With PBE, we obtain for hexagonal close-packed Ni(0001) surface (film thickness 4.0 Å) an average DOS within approximately ±0.2 eV of the Fermi level of 1.724 states/eV per atom, a spin polarization near EF of -79.55 % and a largest local spin magnetic moment μ_spin of 0.720 Bohr magnetons.

Calculations on SiTi(100) surface [No. 65] (film thickness 7.2 Å) with PBEsol yield an average DOS within approximately ±0.2 eV of the Fermi level of 0.683 states/eV per atom.

With vdW-DF-cx, we obtain for the (10-10) surface of Ti2VCN2 [P-3m1] (7.8 Å film) (remark: doubtful) an average DOS within approximately ±0.2 eV of the Fermi level of 0.575 states/eV per atom.

With LDA, we obtain for C49 Si2Ti(001) surface [No. 63] (film thickness 5.4 Å) an average DOS within approximately ±0.2 eV of the Fermi level of 0.524 states/eV per atom.

Calculations on ordered Ta0.5Nb0.5N(10-10) surface [No. 164] (film thickness 10.0 Å) with vdW-DF-cx yield an average DOS within approximately ±0.2 eV of the Fermi level of 0.378 states/eV per atom.

Calculations on NiSi2 [No. 225] with LDA (VWN) yield an average DOS within approximately ±0.2 eV of the Fermi level of 0.295 states/eV per atom and a Fermi-surface average of vF of 6.783 10⁵ m/s.

Calculations on MoPt2-type Ni2V(001) surface (film thickness 7.5 Å) with PBEsol yield an average DOS within approximately ±0.2 eV of the Fermi level of 1.417 states/eV per atom.

Calculations on MgCuSn [F-43m] with PBEsol yield an average DOS within approximately ±0.2 eV of the Fermi level of 0.337 states/eV per atom and a Fermi-surface average of vF of 10.07 10⁵ m/s.